crystal & space group & method & result \\
\hline
Sn2CuIr & P-3m1, no. 164 & r2SCAN & Bader partial charge averaged over Ir sites -1.15 e; Bader partial charge averaged over Cu sites -0.10 e; Bader partial charge averaged over Sn sites 0.63 e \\
CuPd3Sr2Ge4 & P-4m2, no. 115 & r2SCAN & Bader partial charge averaged over Sr sites 1.41 e; Bader partial charge averaged over Pd sites -0.75 e; Bader partial charge averaged over Cu sites -0.14 e; Bader partial charge averaged over Ge sites -0.11 e \\